First-principles data

compound	space group	case	functional	result
ordered Hf1.5Zr0.5Al	P-3m1	same cell size and shape as Hf3NbAl2	PBEsol+SOC	density of states within about 0.2 eV of the Fermi level 0.913 states/eV per atom
ordered Mg0.4Zn0.6Se0.4Te0.6	R3m	-	M06-SX	theoretical band gap 2.0 eV